Simulation summary

Formula & Case & Functional & Remark & Core-level In 3d binding-energy shift (relative to its element's mean in the defect-free film) [eV] \\
\hline
amorphous oxide of In and Zn in the atomic ratio 1:2 & In atom (neighbours O at 2.03, 2.12, 2.18 and 2.24 Å; H at 1.86 Å; nearest metal Zn at 2.83 Å; 1.86 Å from the defect) at an O vacancy holding one H (charge +1; as H on metal; the missing O was bonded to 4 In; nearest metals In at 1.9 Å, In at 2.2 Å, In at 2.5 Å, Zn at 2.9 Å and In at 2.9 Å) & LAK ΔSCF on r2SCAN geometries & not checked against measurements; a learned potential made the glass; without the cell's charged background, about 0.2 eV higher per unit of positive charge & 0.15 \\
amorphous InGaZnO_x (In/Ga/Zn molar ratio 5/1/3) & In atom (neighbours O at 2.09, 2.09, 2.12, 2.17 and 2.18 Å; nearest metal Zn at 3.21 Å), quenched, defect-free, sample ID 1 & HSE06 ΔSCF on r2SCAN geometries & not checked against measurements; a learned potential made the glass & 0.12 \\
amorphous InGaZnO$_{4}$ (a-InGaZnO$_{4}$) & In atom (with a share of the trapped electrons; neighbours O at 2.08, 2.09 and 2.20 Å; nearest metal In at 2.75 Å; 2.76 Å from the defect) at interstitial H (charge -1; as a hydroxyl; nearest metals Zn at 2.4 Å, Ga at 2.4 Å, Zn at 2.5 Å, In at 2.7 Å and In at 2.8 Å) & LAK ΔSCF on r2SCAN geometries & not checked against measurements; a learned potential made the glass; metals trap two of the electrons, and in HSE06 such forms are almost never as stable as charge +1; without the cell's charged background, about 0.2 eV higher per unit of positive charge & -0.32 \\
amorphous InGaZnO_x (In/Ga/Zn molar ratio 1/1/2) & In atom (with a share of the trapped electrons; neighbours O at 2.15, 2.16 and 2.24 Å; nearest metal In at 2.87 Å; 3.95 Å from the defect) at interstitial H (charge -1; as a hydroxyl; nearest metals Zn at 2.5 Å, Zn at 2.6 Å, Ga at 2.9 Å, In at 3.4 Å and Ga at 3.5 Å) & LAK ΔSCF on r2SCAN geometries & not checked against measurements; a learned potential made the glass; metals trap two of the electrons, and in HSE06 such forms are almost never as stable as charge +1; without the cell's charged background, about 0.2 eV higher per unit of positive charge & -0.30 \\
amorphous InGaZnO_x (In/Ga/Zn molar ratio 2/1/1) & In atom (with a share of the trapped electrons; neighbours O at 2.15, 2.19, 2.23, 2.36 and 2.64 Å; nearest metal In at 3.07 Å; 3.87 Å from the defect) at interstitial H (charge -1; as a hydroxyl; nearest metals Ga at 2.5 Å, Ga at 2.6 Å, In at 2.8 Å, Ga at 3.1 Å and Ga at 3.1 Å) & LAK ΔSCF on r2SCAN geometries & not checked against measurements; a learned potential made the glass; it may ionize in a larger cell; metals trap two of the electrons, and in HSE06 such forms are almost never as stable as charge +1; includes a lasting rearrangement of the glass; without the cell's charged background, about 0.2 eV higher per unit of positive charge & -0.44 \\
amorphous InGaZnO_x (In/Ga/Zn molar ratio 3/1/1) & In atom (neighbours O at 2.09, 2.15, 2.17, 2.20 and 2.30 Å; nearest metal In at 3.20 Å), quenched, defect-free, sample ID 3 & LAK ΔSCF on r2SCAN geometries & not checked against measurements; a learned potential made the glass & 0.45 \\
amorphous InGaZnO_x (In/Ga/Zn molar ratio 1/3/2) & In atom (neighbours O at 2.03, 2.08, 2.10, 2.19 and 2.40 Å; nearest metal Ga at 2.93 Å), quenched, defect-free, sample ID 1 & r2SCAN ΔSCF & not checked against measurements; a learned potential made the glass & -0.11 \\
amorphous InGaZnO_x (In/Ga/Zn molar ratio 1/4/1) & In atom (with a share of the trapped electrons; neighbours O at 2.08, 2.16, 2.35 and 2.42 Å; nearest metal Ga at 2.67 Å; 1.68 Å from the defect) at an O vacancy (charge 0; the missing O was bonded to 1 In and 1 Ga; nearest metals Ga at 1.6 Å, In at 1.7 Å, Ga at 2.8 Å, Zn at 3.0 Å and Ga at 3.7 Å) & HSE06 ΔSCF on r2SCAN geometries & not checked against measurements; a learned potential made the glass & -0.31 \\